Computed values

When a Ga atom (neighbours O at 1.83, 1.83 and 1.91 Å; nearest metal Ga at 2.68 Å; 4.28 Å from the defect) with the most spin in its sphere at an O vacancy holding one H (charge 0; as H on metal; the missing O was bonded to 4 Ga; nearest metals Ga at 1.7 Å, Ga at 2.0 Å, Ga at 2.1 Å, Ga at 2.1 Å and Ga at 3.3 Å) in amorphous In-Ga mixed oxide with a molar In-to-Ga ratio of 1:2 is calculated with r2SCAN meta-GGA (remark: a learned potential made the glass; this form is never the stable one in HSE06), the integrated s spin density within the atom's PAW sphere is 0.080 electrons, the p-projected spin density integrated over the atomic PAW sphere is 0.096 electrons and the nd↑ − nd↓ in the atom's PAW sphere is 0.017 electrons.
When an O atom (neighbours Zn at 1.92 Å (which has 4 O), Zn at 1.97 Å (3 O), Zn at 1.99 Å (4 O), Zn at 2.01 Å (4 O); 3.24 Å from the defect) at an O vacancy holding one H (charge 0; as H on metal; the missing O was bonded to 1 Ga and 3 Zn; nearest metals Ga at 1.7 Å, Zn at 2.0 Å, Zn at 2.8 Å, Zn at 3.1 Å and Ga at 3.5 Å) in amorphous Ga-Zn mixed oxide with a molar Ga-to-Zn ratio of 1:2 is calculated with LAK on r2SCAN geometries (remark: a learned potential made the glass; the structure isn't a minimum in HSE06; it may ionize in a larger cell; this form is never the stable one in HSE06), the integrated s spin density within the atom's PAW sphere is 0.007 electrons and the p-projected spin density integrated over the atomic PAW sphere is 0.028 electrons.
When a Ga atom (neighbours O at 1.84, 1.86 and 2.16 Å; nearest metal Zn at 2.99 Å; 2.95 Å from the defect) with the most spin in its sphere at an O vacancy with one H 3.6 Å away (charge 0; as H on metal; the missing O was bonded to 1 In, 2 Ga and 1 Zn; the metals nearest to the vacant site are Ga at 1.8 Å, Zn at 2.7 Å, Ga at 3.0 Å, Ga at 3.4 Å and Ga at 3.7 Å) in amorphous InGaZnO4 of low density (4.75 g/cm³) is calculated with HSE06 on r2SCAN geometries (remark: a learned potential made the glass; this form is never the stable one in HSE06), the integrated s spin density within the atom's PAW sphere is 0.225 electrons, the p-projected spin density integrated over the atomic PAW sphere is 0.121 electrons and the nd↑ − nd↓ in the atom's PAW sphere is 0.009 electrons.
We ran HSE06 on r2SCAN geometries on an O atom (neighbours Ga at 1.87 Å (which has 4 O), Ga at 1.89 Å (4 O), Ga at 1.92 Å (3 O); 3.18 Å from the defect) at an O vacancy holding one H (charge 0; as H on metal; the missing O was bonded to 2 Ga and 1 Zn; nearest metals Ga at 1.8 Å, Ga at 2.0 Å, Zn at 2.4 Å, Ga at 3.6 Å and Ga at 3.6 Å) in amorphous Ga-Zn mixed oxide with a molar Ga-to-Zn ratio of 2:1 (remark: a learned potential made the glass; it may ionize in a larger cell; this form is never the stable one in HSE06) and found that its integrated s spin density within the atom's PAW sphere is 0.011 electrons and its p-projected spin density integrated over the atomic PAW sphere is 0.034 electrons.
When an O atom (neighbours Zn at 1.91 Å (which has 4 O), Zn at 2.06 Å (4 O), Zn at 2.07 Å (4 O), In at 2.14 Å (2 O); 3.1 Å from the defect) at an O vacancy holding one H (charge 0; as H on metal; the missing O was bonded to 2 In and 2 Zn; nearest metals In at 1.6 Å, In at 2.1 Å, Zn at 2.3 Å, Zn at 3.1 Å and Zn at 3.5 Å) in a-In–Ga–Zn–O with cation ratio In:Ga:Zn = 5:1:6 is calculated with HSE06 on r2SCAN geometries (remark: a learned potential made the glass; it may ionize in a larger cell; this form is never the stable one in HSE06), the integrated s spin density within the atom's PAW sphere is 0.006 electrons and the p-projected spin density integrated over the atomic PAW sphere is 0.053 electrons.
We ran r2SCAN meta-GGA on a Ga atom (neighbours O at 1.86, 1.87 and 1.91 Å; nearest metal Zn at 3.03 Å; 2.13 Å from the defect) with the most spin in its sphere at an O vacancy holding one H (charge 0; as H on metal; the missing O was bonded to 1 In, 1 Ga and 1 Zn; nearest metals Ga at 2.1 Å, Zn at 2.2 Å, In at 2.2 Å, Zn at 3.3 Å and Zn at 3.5 Å) in amorphous In-Ga-Zn oxide (In:Ga:Zn = 1:3:6) (remark: a learned potential made the glass; it may ionize in a larger cell; this form is never the stable one in HSE06) and found that its integrated s spin density within the atom's PAW sphere is 0.191 electrons, its p-projected spin density integrated over the atomic PAW sphere is 0.132 electrons and its nd↑ − nd↓ in the atom's PAW sphere is -0.003 electrons.
We ran r2SCAN meta-GGA on a Ga atom (neighbours O at 1.89, 1.91, 1.93, 1.99 and 2.09 Å; nearest metal Ga at 2.94 Å; 4.52 Å from the defect) at an O vacancy holding one H (charge 0; as H on metal; the missing O was bonded to 3 Ga; nearest metals Ga at 1.8 Å, Ga at 2.1 Å, Ga at 2.1 Å, In at 3.2 Å and Ga at 3.4 Å) in amorphous In-Ga mixed oxide with a molar In-to-Ga ratio of 1:5 (remark: a learned potential made the glass; it may ionize in a larger cell; this form is never the stable one in HSE06) and found that its integrated s spin density within the atom's PAW sphere is 0.007 electrons, its p-projected spin density integrated over the atomic PAW sphere is 0.005 electrons and its nd↑ − nd↓ in the atom's PAW sphere is 0.001 electrons.
We ran r2SCAN meta-GGA on an O atom (neighbours Ga at 1.83 Å (which has 4 O), Ga at 1.84 Å (3 O), In at 2.15 Å (5 O); 2.96 Å from the defect) at an O vacancy holding one H (charge 0; as H on metal; the missing O was bonded to 1 In and 2 Ga; nearest metals Ga at 1.7 Å, Ga at 1.9 Å, In at 2.4 Å, Ga at 3.4 Å and Zn at 3.5 Å) in a-In–Ga–Zn–O with cation ratio In:Ga:Zn = 1:4:1 (remark: a learned potential made the glass; it may ionize in a larger cell; this form is never the stable one in HSE06) and found that its integrated s spin density within the atom's PAW sphere is 0.007 electrons and its p-projected spin density integrated over the atomic PAW sphere is 0.039 electrons.